Simulation summary

r²SCAN + one-dimensional multiphonon theory with HSE06 coupling run on baddeleyite-type hafnia, B_{i}, net magnetization 0 μB (q = +1), 1 μB (q = 0) (remark: one charge is never the lowest (negative U); from an extrapolated curve; near or past the s-wave limit, so it only shows fast capture; such values missed their lab check badly, and real capture can be far faster) finished: direct NMP electron capture cross section, 300 K, charge state +1 = 4.4e-14 cm²
RPBE//rev-vdW-DF2 run on MoCl5 adsorbed on Mo(321) precovered with 10.8 H per nm², 1.11 nm² cell (remark: the same calculation in rev-vdW-DF2 missed its lab check on clean surfaces; the layer rearranges into a higher form than its reference, and a lower one may exist; it may split as it lands; an adsorbed state may be short-lived) finished: ΔE_ads relative to the clean surface (positive = weaker adsorption) = 2.22 eV
r²SCAN+rVV10 run on clean (001) face of TiSi2 in the C54 structure, Mg atom (bonded to 7 C, and to 2 Si and Ti of the surface) of intact adsorbed MgCp2, adsorption density 0.64 nm⁻² (remark: the thin slab distorts; the surface is metastable, as it has a lower form; partly dissociated, with a bond stretched by over 18%) finished: min. Mg-C bond distance = 2.37 angstrom, longest Mg–C bond length = 2.54 angstrom, length of the shortest bond from magnesium to surface silicon = 2.87 angstrom, maximum Mg–Si bond distance to the substrate = 2.90 angstrom, Mg–Ti bond length to the surface = 3.24 angstrom, z − z(top heavy atom of the adsorbate-free surface) = 2.6 angstrom
r²SCAN on HSE06 geometries run on β-silicon nitride, Al_{Si}-H_{i} associate, charge -1, spin 1/2, about Cs symmetry, nucleus: N with 2 Si at 1.70 Å and 1 Al at 1.84 Å, 2.37 Å from the atom with the most spin (remark: this charge is never the stable one; in a test radical the isotropic part was over 25% off the all-electron value) finished: ¹⁴N Fermi contact hyperfine constant = 10.6 MHz, ¹⁴N dipolar HFCC A_dip (A∥ = A_iso + 2A_dip) = 4.23 MHz